| compound | case | method | remark | quadrupole coupling C_Q of ¹⁷O [MHz] |
|---|---|---|---|---|
| amorphous InGaZnO4 | O atom (bonded to 2 Ga and 1 Zn; 3.09 Å from the defect) at an O vacancy (charge +2; the missing O was bonded to 2 Ga and 1 Zn; nearest metals Zn at 1.6 Å, Ga at 2.3 Å, Ga at 2.3 Å, Ga at 2.6 Å and Ga at 3.2 Å) | LAK on r²SCAN geometries | such values missed their lab check; a learned potential made the glass; the sign means little, as η is near 1 | -3.73 |